Calculated properties

According to r2SCAN meta-GGA, the Ca–H complex (Ca(Al)–H(i)) in w-AlN (charge 0, Cs symmetry, local vibrational mode: the highest of 3, mainly a stretch of N-H) has a ν_anh(0→1) of the uncoupled mode of 3216 1/cm, a ν_anh(0→2) of 6270 1/cm, a ν_anh(0→1) with D replacing H of 2377 1/cm, a ν(H)/ν(D) (anharmonic) of 1.353 and a relative anharmonic shift from the harmonic wavenumber of -4.6 %. According to r2SCAN meta-GGA, O on P's site next to interstitial H in zinc-blende GaP (F-43m) (charge 0, C3v symmetry, local vibrational mode: the highest of 4, mainly a stretch of Ga-H) (remark: the cell may be too small) has a ν_anh(0→1) of the uncoupled mode of 2063 1/cm, a ν_anh(0→2) of 4051 1/cm, a ν_anh(0→1) with D replacing H of 1483 1/cm, a ν(H)/ν(D) (anharmonic) of 1.392 and a relative anharmonic shift from the harmonic wavenumber of -3.2 %.